Task: estimate the HSE06 result for tetragonal CuAgGa<sub>2</sub>Se<sub>4</sub> (No. 82).
Answer: Debye temperature from elastic wave velocities 245.6 K

Q: What does PBEsol give for tetragonal BaLaSb (No. 139) (remark: doubtful: it relaxed to a cell whose proportions differ from the given one's by over 8%)?
A: The Debye temperature from elastic wave velocities is 160.8 K.

Q: What does PBEsol give for SiGe2 (C2221)?
A: The Debye temperature from elastic wave velocities is 396.7 K.

Q: What does PBEsol give for orthorhombic SrPtAuAl<sub>5</sub> (No. 44)?
A: The Debye temperature from elastic wave velocities is 343.5 K.

Task: estimate the PET-OMAD-S (machine-learned potential) result for monoclinic Na<sub>2</sub>LaSbTeS<sub>3</sub> (No. 6).
Answer: Debye temperature from elastic wave velocities 202.4 K

Q: What does PBEsol give for monoclinic ordered Ga<sub>0.5</sub>Al<sub>1.5</sub>NP (No. 8)?
A: The Debye temperature from elastic wave velocities is 565.2 K.

Q: What does PBEsol give for monoclinic ZrTi<sub>4</sub>Ir (No. 12)?
A: The Debye temperature from elastic wave velocities is 366.1 K.

Q: What does PBEsol give for TaNiSi (Pnma)?
A: The Debye temperature from elastic wave velocities is 430.8 K.

Task: estimate the PBEsol result for orthorhombic Hf<sub>2</sub>RePt (No. 65).
Answer: Debye temperature from elastic wave velocities 280.5 K

Task: estimate the PBEsol result for orthorhombic HfTl<sub>2</sub>Ga (No. 69).
Answer: Debye temperature from elastic wave velocities 205.9 K

Task: estimate the SevenNet-l3i5 (machine-learned potential) result for cubic CuAgB<sub>2</sub>C<sub>8</sub>N<sub>8</sub> (No. 216).
Answer: Debye temperature from elastic wave velocities 262.1 K

Task: estimate the PBEsol result for trigonal HgZn<sub>2</sub>S<sub>3</sub> (No. 156).
Answer: Debye temperature from elastic wave velocities 259.5 K